First-principles data

With harmonic transition-state theory on optB88-vdW//rev-vdW-DF2, we obtain for the dissociation of adsorbed Si2H6 into adsorbed SiH3SiH2 and adsorbed H on the Si-terminated (011) surface of PtSi (b < a < c setting) precovered with 6.3 Cl per nm² (supercell area of 1.58 nm²) (remark: the same calculation in rev-vdW-DF2 missed its lab check on clean surfaces' barriers; the surface itself rearranges) a log10 of the reverse rate constant in s⁻¹ at 300 °C, per site at unit coverages of 11.3.

Calculations on N on Si's site with added H near the interface of nitrided SiO2 on Si(001) (located in Si, interface 1 at a distance of 2.6 Å) with DFT-HSE06 (remark: one site in one model; includes a wider rearrangement of the stack; the passivant doesn't stay bonded at the defect; not checked against measurements) yield a binding energy Eb vs. H_i located 8.6 Å into the Si (EF at mid-gap of Si, positive = bound) of 2.91 eV.

Calculations on vacancy-mediated Os diffusion in molybdenum phosphide [P-6m2, hexagonal] (on the Mo sublattice, in a pair with one Mo vacancy) with DFT-r2SCAN (remark: not checked against measurements; a structure wasn't relaxed in its final electronic state) yield an Eb(solute–vacancy), with Eb > 0 for attraction of 0.23 eV.

With DFT-HSE06, we obtain for the Ti_Hf-H_i associate in ferroelectric orthorhombic hafnium oxide (charge -2, spin 1/2, about C1 symmetry, nucleus: Hf with 7 O at 2.05 to 2.22 Å, 3.4 Å from the atom with the most spin) (remark: hardly checked against measurements for such a metal; the electron may be partly the host's own; the isotropic part lacks core polarization) a ¹⁷⁷Hf principal hyperfine coupling constant (smallest in magnitude) of 5.32 MHz, a principal component of A(¹⁷⁷Hf) with the second-largest magnitude of 5.63 MHz and a largest-magnitude principal value of the ¹⁷⁷Hf hyperfine tensor of 5.82 MHz.

With LAK on r2SCAN geometries, we obtain for an O atom (of a hydroxyl; neighbours Zn at 1.99 Å (which has 4 O), Zn at 2.01 Å (4 O), Zn at 2.04 Å (4 O); H at 0.971 Å; 0.97 Å from the defect) at interstitial H (charge +1; as a hydroxyl; nearest metals Zn at 2.5 Å, Zn at 2.5 Å, Zn at 2.6 Å, Ga at 3.1 Å and In at 3.6 Å) in amorphous InGaZnO_x (In/Ga/Zn molar ratio 1/3/6) (remark: such values missed their lab check; a learned potential made the glass; includes a lasting rearrangement of the glass) a ¹⁷O C_Q of -6.69 MHz and an asymmetry parameter η of the electric field gradient tensor of 0.29.

With HSE06 on r2SCAN geometries, we obtain for a Zn atom (bonded to 4 O; 3.57 Å from the defect) at an O vacancy holding one H (charge -1; as H on metal; the missing O was bonded to 1 In, 1 Ga and 2 Zn; nearest metals In at 2.0 Å, Zn at 2.0 Å, Zn at 2.1 Å, Ga at 2.2 Å and Zn at 3.4 Å) in amorphous InGaZnO_x (In/Ga/Zn molar ratio 1/1/2) (remark: such values missed their lab check; a learned potential made the glass; metals trap two of the electrons, and in HSE06 such forms are almost never as stable as charge +1) a nuclear quadrupole coupling constant C_Q of ⁶⁷Zn of -20.5 MHz.

Calculations on the gas-phase reaction [InMe2Cl]2 → 2 InMe2Cl with a collision-limit estimate on CCSD(T)//PBE0-D3(BJ) (remark: not checked against measurements) yield a log10 k∞ (s⁻¹), upper bound, 200 °C of 3.8, a log10 k∞ (s⁻¹), upper bound, 300 °C of 6.4 and a log10 k∞ (s⁻¹), upper bound, 400 °C of 8.3.

Calculations on the N_O-Sn_In associate in bixbyite indium oxide (charge +1, spin 1/2, on the In site with 6 O at a mean 2.18 Å, about C1 symmetry, nucleus: Sn with 5 O at 2.07 to 2.11 Å and 1 N at 2.12 Å, part of the defect, 2.12 Å from the atom with the most spin) with DFT-HSE06 (remark: the isotropic part lacks core polarization) yield a smallest-magnitude ¹¹⁹Sn A-tensor principal component of 339 MHz, an A(¹¹⁹Sn) principal value (middle in magnitude) of 341 MHz and a principal ¹¹⁹Sn hyperfine coupling constant of largest magnitude of 364 MHz.

With ωB97X-D3(BJ), we obtain for the exchange reaction SiBr4(g) + SiH2Cl2(g) → SiHBr3(g) + SiHBrCl2(g) a Si–Br bond distance (reacting bond, first reactant) of 2.18 angstrom, a Mayer bond order (MBO) of the reactive Si–Br bond in the first reactant of 1.26, a Hirshfeld atomic charge on silicon in reactant 1 of 0.25 e, a Si–H bond length (reacting bond, second reactant) of 1.47 angstrom, a Mayer's bond order for the reacting silicon-hydrogen bond in the second-listed reactant of 0.94 and a Hirshfeld charge on Si in the second reactant of 0.35 e.

With DFT-PBEsol, we obtain for Br diffusion in bulk fcc Rh (remark: the same calculation in r2SCAN missed its lab check) a substitutional Br energy relative to the most stable Br site there of 0.00 eV and an energy of the Br–vacancy complex on Rh sites above the most stable Br configuration there of 1.06 eV.

Calculations on the product complex of the gas-phase protolysis RuCp2 + CH3CH2OH → Ru(CH3CH2O)Cp + CpH (singlet state) with r2SCAN-D4//ωB97X-D3(BJ) (remark: not checked against measurements) yield a 298 K enthalpy referenced to the isolated reactants of 109.7 kJ mol⁻¹.

Calculations on a V adatom on Ru(10-10) with transition-state theory on PBEsol (remark: the same calculation in r2SCAN+rVV10 missed its lab check on barriers) yield a Γ_hop per path in the second easiest direction at 25 °C of 0.0028 s⁻¹, a Γ_hop per path in the second easiest direction at 100 °C of 2.6 s⁻¹, a Γ_hop per path in the second easiest direction at 250 °C of 6500 s⁻¹ and a Γ_hop per path in the second easiest direction at 400 °C of 490000 s⁻¹.

Calculations on a single As atom adsorbed on a suspended 2H-WS2 monolayer with DFT-HSE06 (remark: such values missed their lab check) yield a (+/0) level relative to the valence band maximum of 0.51 eV, a (+/0) level's depth below the conduction band minimum of 1.85 eV and a (+1/0) charge transition level relative to the vacuum level of -5.60 eV.

Calculations on Ti(CH3)Cl3 on Al-terminated Al3Ti(110) with 5.7 preadsorbed C2H5 per nm² (supercell area of 1.4 nm²) with rev-vdW-DF2 (remark: an adsorbed state may be short-lived) yield a Δφ on adsorption of 0.24 eV and a highest-frequency harmonic mode of the adsorbate of 3014 cm-1.

With DFT-r2SCAN, we obtain for the F_O-La_Al associate in sapphire (alumina) (net charge -1 e) a Bader charge of one O atom 3.4 Å from the defect center of -1.64 e, a Bader charge of one O atom 3.6 Å from the defect center of -1.67 e and a Bader charge of one O atom 4.4 Å from the defect center of -1.66 e.

Calculations on an O atom (bonded to 1 In and 2 Ga; 3.55 Å from the defect) at interstitial H (charge -1; as a hydroxyl; nearest metals Ga at 2.4 Å, In at 2.5 Å, In at 2.6 Å, In at 2.6 Å and In at 2.9 Å) in amorphous indium-gallium oxide (2:1 In:Ga) with DFT-r2SCAN (remark: not checked against measurements; a learned potential made the glass; it may ionize in a larger cell; metals trap two of the electrons, and in HSE06 such forms are almost never as stable as charge +1; without the cell's charged background, about 0.2 eV higher per unit of positive charge; with the core hole its sign may differ) yield a ΔEB(O 1s, initial state) with respect to the pristine-film O average of 0.03 eV and an initial-state O 1s core-level shift (CLS) from the same atom's binding energy in the pristine structure of 0.20 eV.

With DFT-r2SCAN, we obtain for platinum (311) [Fm-3m, cubic] (surface relaxed with 1×1 periodicity, 15.4 Å slab terminated at a 1.19 Å interplanar gap, Pt lying 0.85 Å inward of the highest surface atom) (remark: a lower, probably false magnetic state was set aside) a vertical shift from the bulk lattice site (positive towards the vacuum) of 0.16 angstrom, a lateral displacement relative to the bulk-terminated position of 0.20 angstrom, a partial charge from Bader analysis of 0.00 e and a shortest Pt-Pt interatomic distance of 2.658 angstrom.

Calculations on a C atom (in C5H7O2; bonded to H and 2 C, and to Ir of the surface) of the adsorbed product of the step Cu(acac)2 → Cu(acac)* + acac* on uncovered (111) face of iridium (coverage 0.98 × 10¹⁴ cm⁻²) with PBEsol ΔSCF on r2SCAN+rVV10 geometries (remark: not checked against measurements; the product may have lower forms) yield a shift in C 1s core ionisation energy (binding energy plus adsorbate-free surface work function) relative to carbon attached to 4 H in CH4 gas of -0.92 eV.

Calculations on a Zn atom (neighbours O at 1.98, 1.99 and 2.04 Å; H at 1.72 Å; nearest metal Zn at 2.95 Å; 1.72 Å from the defect) at an O vacancy holding one H (charge 0; as H on metal; the missing O was bonded to 1 In, 1 Ga and 2 Zn; nearest metals Ga at 1.6 Å, In at 2.0 Å, Zn at 2.6 Å, Zn at 2.7 Å and Zn at 2.7 Å) in amorphous In-Ga-Zn oxide (In:Ga:Zn = 5:1:6) with LAK on r2SCAN geometries (remark: a learned potential made the glass; it may ionize in a larger cell; this form is never the stable one in HSE06) yield a s-channel spin population in the atom's projector augmented-wave sphere of 0.007 electrons, a l = 1 projected spin population in the atom's PAW augmentation sphere of 0.010 electrons and a d spin density integrated over the atom's PAW sphere of 0.004 electrons.

With rev-vdW-DF2, we obtain for the AlH2Cl* → AlHCl* + H* step on the (001) face of Al/Cu-terminated η2-CuAl, indexed with b < c < a an Al-H bond length in the transition state (breaking bond) of 2.53 angstrom, a ν_imag of the transition state (magnitude, slab frozen) of 395 cm-1 and a zero-point energy correction to the forward activation energy of -0.06 eV.

With PBEsol on HSE06 geometries, we obtain for Ca on Al's site next to a vacancy of N in wurtzite AlN [P63mc] (charge +1, spin 1/2, about Cs symmetry, nucleus: Ca with 4 N at 2.19 to 2.87 Å, part of the defect, 3.11 Å from the atom with the most spin) a ⁴³Ca quadrupolar coupling constant CQ of -2.65 MHz and a Voronoi spin population of the atom of 0.158 electrons.

With rev-vdW-DF2, we obtain for *CH3CCH → *CH3CC + *H on the Hf/N-terminated HfN(100) facet (remark: not checked against measurements) a reaction energy relative to isolated adsorbed species, without coadsorbate interactions of 0.03 eV.

With DFT-HSE06, we obtain for interstitial O near the interface of Si4O5N2 on Si(001) (0.1 Å into the amorphous Si4O5N2 from interface 1, bonded to 2 Si at charge 0, bonded to 2 Si at charge -2) (remark: one site in one model; a metastable level; its rebonding leaves an atom further out short of a bond; this method missed its lab check) a defect level (-1/-2) above EV of silicon of 0.69 eV, a CTL (-1/-2) depth below the Si CBM of 0.44 eV, a (-1/-2) charge transition level above the a-Si4O5N2 VBM of 3.17 eV and a conduction band minimum of amorphous Si4O5N2 minus the (-1/-2) charge transition level of 2.83 eV.

With DFT-PBEsol, we obtain for Hf0.5Zr0.5O2:(Si,Ce) in the polar Pca2₁ phase, on 3.12% and 3.12% of cation sites respectively (fully relaxed, single Hf15Zr15SiCeO64 SQS) a ⟨ε^S⟩, static relative permittivity of 24.9, a static dielectric constant for E ∥ a (long axis), clamped cell of 21.8, an ε22^S (static) of 26.7 and a static dielectric constant parallel to the polarization axis c at constant strain of 26.2.

Calculations on an ordered monolayer of the sulfonic acid C10H5F17O3S (R-SO3H → RSO3* + H*, R = 1H,1H,2H,2H-perfluorodecyl, H* on a surface anion) on clean (101) facet of anatase-phase TiO2 (coverage 3.45 molecules nm⁻², 2 per surface cell) with BEEF-vdW on rev-vdW-DF2 geometries (remark: not checked against measurements) yield a monolayer formation energy per molecule from the uncoated substrate and the vapor (negative values favorable) of -2.30 eV.

With r2SCAN+rVV10 on r2SCAN geometries, we obtain for cleavage along the (111) plane of niobium [Im-3m, cubic] (cleaved between atomic layers spaced 0.95 Å apart) (remark: not checked against measurements; r2SCAN probably overstates the clean faces' magnetism) an ideal work of separation to form two surfaces relaxed with (1×1) periodicity of 5.56 J m⁻², an ideal work of separation W_sep to create two unrelaxed surfaces of 6.14 J m⁻² and a σ_max of the rigid traction–separation curve (estimated at the r²SCAN peak position) of 31.4 GPa.

Calculations on the Ga_Ge-N_Ge associate in germanium (at the measured lattice, charge -1, spin 1/2, about C3v symmetry, nucleus: Ge with 4 Ge at 2.45 to 2.47 Å, 6.36 Å from the atom with the most spin, mean of 6 alike) with DD-PBE0 on HSE06 geometries (remark: the cell is far too small for this state; sensitive to the k-mesh; the isotropic part lacks core polarization) yield an a_iso(⁷³Ge) of -16.4 MHz and an anisotropic ⁷³Ge hyperfine coupling constant b (A∥ = a + 2b) of -0.37 MHz.

Calculations on N on O's site next to Sc on Zr's site in monoclinic ZrO2 [P21/c] (charge +4, at a 3-fold site of O, C1 symmetry, local vibrational mode: the highest of 2) with DFT-r2SCAN (remark: the structure may be metastable in r2SCAN) yield a fractional contribution of the defect's nitrogen atom to the kinetic energy of the mode of 0.69, a proportion of the vibrational mode's kinetic energy carried by an O neighbour 1.40 Å away from the N of the defect (greater share of 2 such neighbours) of 0.16, a KE(O)/KE(mode) for O at 1.40 Å from defect N (lower ratio of 2 such atoms) of 0.12 and a fraction of the mode's kinetic energy on one O atom 1.50 Å from the defect N atom of 0.03.

With transition-state theory on rev-vdW-DF2//r2SCAN+rVV10, we obtain for the reaction H2O(g) + CH3* → OH* + CH4(g) (exchange with a surface group; the molecule's H atom bonds to the surface group's C atom, and the rest of the molecule stays on the surface) at a surface In atom on otherwise clean InN(10-10) (a neighbouring N bears H, 1.61 nm² cell) (remark: not checked against measurements) a log₁₀ of the rate of crossing the barrier from the gas, per free site, in s⁻¹, at p = 1 Torr and T = 400 °C of 2.1, a log₁₀ of the rate of crossing the barrier from the gas, per free site, in s⁻¹, at p = 1 Torr and T = 550 °C of 2.2, a log₁₀ of the rate of crossing the barrier from the gas, per free site, in s⁻¹, at p = 1 Torr and T = 700 °C of 2.4, a log10 k_ads→TS (k in s⁻¹) at 400 °C of 7.6, a log10 k_ads→TS (k in s⁻¹) at 550 °C of 8.5 and a log10 k_ads→TS (k in s⁻¹) at 700 °C of 9.2.

With HSE06 on r2SCAN geometries, we obtain for an O atom (bonded to 3 In and 1 Zn; to 3 In without the defect; 3.56 Å from the defect) at an O vacancy (charge +2; the missing O was bonded to 4 In; nearest metals In at 1.7 Å, In at 2.5 Å, In at 2.7 Å, In at 2.7 Å and Zn at 3.5 Å) in amorphous indium-zinc oxide (1:1 In:Zn) (remark: such values missed their lab check; a learned potential made the glass; the structure isn't a minimum in HSE06) a ¹⁷O C_Q of 2.55 MHz.

Calculations on the S_C-C_i associate in cubic diamond (carbon) (charge +2, atom: C with 3 C at 1.52 to 1.54 Å and 1 S at 1.71 Å, 1.7 Å from the defect) with PBEsol ΔSCF on r2SCAN geometries (remark: such values missed their lab check; one k-point can split like atoms by about 0.3 eV) yield a ΔBE(C 1s) vs. defect-free bulk of 2.19 eV.

Calculations on V_N in zinc-blende boron nitride (total magnetic moment 1 μB for q = +2 and 0 μB for q = +1) with DFT-r2SCAN (remark: such values missed their lab check) yield a relaxation energy in charge state +2, from the equilibrium geometry of charge state +1 of 0.97 eV, a Huang–Rhys factor in charge state +2, starting from the geometry of charge state +1 of 10, an effective mode energy in charge state +2, one-dimensional +2/+1 configuration coordinate of 87 meV, a relaxation energy in charge state +1, from the equilibrium geometry of charge state +2 of 0.96 eV, a Huang–Rhys factor in charge state +1, starting from the geometry of charge state +2 of 10 and an effective mode energy in charge state +1, one-dimensional +2/+1 configuration coordinate of 87 meV.